* CuGeON [Pmc2_1, #26]: DFT (r2SCAN) number of electrons in occupied 2p states per O atom 5.0, O 2p-band center vs. VBM (occupied states) -4.93 eV, number of electrons in occupied 2p states per N atom 4.5, N 2p-band center vs. VBM (occupied states) -5.42 eV